Calculated properties

compound; space group; system; theory; result
rhombohedral FeCr₃Mo₂; R3̄m; +1.5% uniaxial strain along [11-20]; r²SCAN; "lattice constant a 4.690 Å; lattice constant c 11.83 Å; density 8.832 g/cm³; mean distance to the nearest neighbour 2.488 Å; shortest distance from Mo to its first shell of neighbours 2.748 Å; longest distance from Mo to its first shell of neighbours 2.941 Å"
ZrSn2Se6; R-3; -; rVV10; "density 5.486 g/cm³; mean distance to the nearest neighbour 2.759 Å; lattice constant a 6.815 Å; lattice constant c 18.12 Å; mean distance from the Zr site to its 6 nearest neighbours 2.751 Å"
trigonal TlYGeI₆; P312; -; PBEsol; "elastic constant C13 10.81 GPa; elastic constant C33 14.66 GPa; elastic constant C44 6.96 GPa; Poisson's ratio (Hill average) 0.332; longitudinal speed of sound in a polycrystal 2.117 km/s; transverse speed of sound in a polycrystal 1.062 km/s"
orthorhombic Nb₂ZrC₂; Immm; -; r2SCAN+SOC; density of states within about 0.2 eV of the Fermi level 0.297 states/eV per atom